First-principles data

1. Sc2TaNbN4 in P3m1, at 7.5 GPa: DFT-PBE N(E) within ~0.4 eV of E_F 0.118 states/eV per atom
2. HfTa3Si4 in Pmma: DFT-PBEsol N(E) within ~0.4 eV of E_F 0.400 states/eV per atom
3. B6Al2P7As in P3m1: DFT (LDA) N(E) within ~0.4 eV of E_F 0.167 states/eV per atom
4. NiAg11Sn3Sb in Pm, -2% equibiaxial strain in (100): DFT (LDA) N(E) within ~0.4 eV of E_F 0.325 states/eV per atom